First-principles data

Calculations on Au7In6Sb2 (P-3m1) with DFT (r2SCAN) yield a formation energy of -0.1 eV per atom.

With vdW-DF-C09, we obtain for NaLiMnIBr3 (P1) (remark: doubtful: it includes the strain energy of another functional's geometry) a formation energy of -1.4 eV per atom.

With DFT (r2SCAN), we obtain for CdPbAsP (Cc) a formation energy of 0.0 eV per atom.

With DFT (r2SCAN), we obtain for BaSr4Nb4O15 (P3m1) a formation energy of -3.3 eV per atom.

Calculations on BaW3Se3 (P63/m) with optPBE-vdW yield a formation energy of -0.6 eV per atom.

With r²SCAN+rVV10, we obtain for NiPtO3 (R-3) (remark: not the ground state; doubtful: it includes the strain energy of another functional's geometry) a formation energy of -0.9 eV per atom.

Calculations on Pd4Ag3Ga (I4/mmm) with MACE-MPA-0 (machine-learned potential) yield a formation energy of -0.2 eV per atom.

With PET-MAD-S 1.6 (machine-learned potential), we obtain for ZrNb3Ta2Au4 (Amm2) a formation energy of -0.2 eV per atom.

Calculations on PdAu2Ag5 (Pbam) with DFT-PBEsol yield a formation energy of -0.1 eV per atom.

With optB86b-vdW, we obtain for InGeTe (R-3m) (remark: doubtful: it includes the strain energy of another functional's geometry) a formation energy of -0.2 eV per atom.

With hybrid DFT (HSE06), we obtain for Li3AcAsP (C2/m) a formation energy of -1.1 eV per atom.

Calculations on Cs8AgAuBr6 (Immm) with vdW-DF2 yield a formation energy of -1.8 eV per atom.